With HSE03, we obtain for monoclinic O2 Sn1 Zn1 [Pm] a calculated Eg of 1.64 eV.

Calculations on the (1 1 0) face of tetragonal Ag1 Ca3 In2 [P4/mmm] (10.5 Å film) with DFT (PBEsol) (remark: doubtful) yield a N(E) within ~0.2 eV of EF of 0.494 states/eV per atom.

With vdW-DF3-opt1, we obtain for the (0 1 0) face of monoclinic Br2 Cs1 F1 Sn1 [P21/m] (8.7 Å film) (remark: doubtful: the cells may differ in a second way, such as a distortion that only some of them made, so their differences needn't come from the stated change) an IP of 5.81 eV.

With DFT (r2SCAN), we obtain for a neutral interstitial hydrogen atom in cobalt yellow (K3CoN6O12) (44-atom cell) a displacement d_max of the most displaced host atom of 0.485 angstrom.

Calculations on an aluminum-for-gallium substitution in tetragonal Co1 Ga2 Mn1 [I4/mmm] (1 in 16) with DFT (PBEsol) yield a N(E) within ~0.4 eV of EF of 0.676 states/eV per atom, a net spin magnetization integrated over the cell of 0.000 μB and a highest spin moment of any atom of 2.627 μB.

Calculations on triclinic Se8 V9 [P1] with MACE-MPA-0 (machine-learned potential) yield a formation enthalpy of -0.64 eV atom⁻¹.

With PET-MAD-S 1.6 (machine-learned potential), we obtain for tetragonal tantalum diboride [I41/amd] a formation enthalpy of -0.69 eV atom⁻¹. Measurements on TaB2 (hexagonal, P6/mmm) find a formation enthalpy of -52 kcal/mol.

With r2SCAN+D3(BJ)-ATM, we obtain for a sheet of Mo2S3Te [C2/m] (1 layer) an orientationally averaged effective hole mass (harmonic average) of 3.436 m0.

With r2SCAN+rVV10, we obtain for a sheet of W2O3I4 [C2/m] (1 layer) a vacuum work function of 4.86 eV.

With r2SCAN+D3(BJ)-ATM, we obtain for a nanosheet of monoclinic Mo2 Nb2 S10 W1 [Cm] (1 layer) a formation enthalpy of -1.07 eV atom⁻¹.

With PET-OMat-S (machine-learned potential), we obtain for CaCoMnGe2 [I-4m2] a G_Hill of 44.80 GPa, a VRH Young's modulus of 114.6 GPa, an elastic modulus C11 of 139.4 GPa, an elastic modulus C12 of 46.65 GPa, an elastic modulus C13 of 67.13 GPa and an elastic modulus C33 of 136.7 GPa.

With hybrid DFT (HSE06), we obtain for a neutral missing sulfur atom (next to 4 Zn) in monoclinic Hg1 S2 Te3 Zn4 [Cm] (30-atom cell, from the pure elements) an energy of formation of 3.57 eV.

Calculations on tetragonal Nb1 Pd1 Pt1 Rh1 [I-4m2] with PET-OMAD-S (machine-learned potential) yield a formation enthalpy of -0.56 eV atom⁻¹.

With PET-OMAD-S (machine-learned potential), we obtain for orthorhombic Cu2 Nb1 Sb6 Ta3 [Fmm2] a volume of 19.2 Å³ per atom.

With DFT (PBEsol), we obtain for trigonal Bi2 Pd1 Sn3 Sr3 [P31m] a N(E) within ~0.4 eV of EF of 0.477 states/eV per atom.

With DFT (LDA), we obtain for the (11-20) surface of AgInTe2 [P3m1] (9.1 Å film) (remark: doubtful: it includes the strain energy of another functional's geometry) a surface energy per unit area of 0.27 J m⁻².

With DFT (r2SCAN), we obtain for the (0 0 1) face of tetragonal Pd4 Ti4 Zn1 [I4/mmm] (3.8 Å film) a N(E) within ~0.2 eV of EF of 1.206 states/eV per atom.

Calculations on the (100) surface of CsIO3 [Pmn21] (13.1 Å film) with DFT (PBEsol) yield a surface energy per unit area of 0.23 J m⁻².

With DFT (LDA), we obtain for monoclinic Mo4 S1 Se1 Te6 [Cm] a calculated widest DOS gap near the Fermi level EF of 0.372 eV and a calculated energy separation between the highest filled and lowest empty states of 0.372 eV.

With TM, we obtain for UNi2P2 [I4/mmm] a N(E) within ~0.4 eV of EF of 1.079 states/eV per atom, a spin polarisation near the Fermi level of 37.26 % and a highest spin moment of any atom of 1.770 μB.

With DFT (r2SCAN), we obtain for a lithium-for-gold substitution in monoclinic Au1 Ga1 La6 [C2/m] (1 in 4) a mean dopant-site bond length (CN = 8) of 3.340 angstrom.

Calculations on the (1 0 0) face of orthorhombic Bi1 Ca1 Li1 [Pnma] (11.5 Å film) with DFT (PBEsol) (remark: doubtful: the cell's symmetry or starting geometry may have kept it from a lower structure) yield an E_vac − E_CBM of 2.96 eV.

Calculations on the (1 1 0) face of monoclinic Au4 Bi2 Ge1 [P21/m] (9.0 Å film) with WC yield a vacuum work function of 4.18 eV.

Calculations on a neutral Zn-on-Zr antisite in ZrRh3Zn2 [P-3m1] (36-atom cell, from the pure elements) with DFT (r2SCAN) yield an energy of formation of 1.48 eV.

With hybrid DFT (HSE06), we obtain for the (1 0 0) face of orthorhombic Co1 Ge2 Zr3 [Pnma] (10.6 Å film) a vacuum work function of 4.03 eV.

With DFT (PBEsol), we obtain for the (1 1 0) face of tetragonal Al2 Cu1 Ni1 Ru1 [I4mm] (6.3 Å film) a surface energy per unit area of 2.08 J m⁻².

Calculations on Ru substituting for Ni in Hf3Co7Ni2 [C2/m] (1 in 6) with DFT (PBEsol) yield a N(E) within ~0.4 eV of EF of 1.297 states/eV per atom and a spin polarisation near the Fermi level of -0.29 %.

With optPBE-vdW, we obtain for the (1 0 0) face of tetragonal Ag2 Al1 B1 O4 [I-4] (9.6 Å film) (remark: doubtful: it includes the strain energy of another functional's geometry) a surface energy per unit area of 1.44 J m⁻².

Calculations on monoclinic ordered MoSe1.6Te0.4 [Cm] with DFT (LDA) (remark: doubtful: it includes the strain energy of another functional's geometry) yield a formation enthalpy of -0.57 eV atom⁻¹.

With WC, we obtain for a tin-for-arsenic substitution in tetragonal As2 Rh2 Sr1 [I4/mmm] (1 in 10) a N(E) within ~0.4 eV of EF of 0.669 states/eV per atom.

Calculations on the (1 1 0) face of tetragonal Ag2 Al2 Co1 [I4mm] (14.6 Å film) with DFT (PBEsol) yield a surface energy per unit area of 1.35 J m⁻².

Calculations on the (1 0 0) face of monoclinic Ge5 Si1 [C2/m] (11.9 Å film, hydrogen-capped) with DFT (r2SCAN) yield a surface energy referenced to the bulk and molecular H2 of 0.304 J m⁻².